P2Se [P21/m], (001)-plane biaxial strain: -1.5% / r²SCAN+D3(BJ) / maximum first-shell Se–neighbour separation r_max 2.303 Å / lattice strain perpendicular to the (001) planes 0.723 %
Cd2Zn3Se3Te2 [R3m], (11-20) plane strained biaxially by +1%, remaining dimensions unchanged / r²SCAN / lowest ω_opt(Γ) (< 0 if imaginary) 26.12 1/cm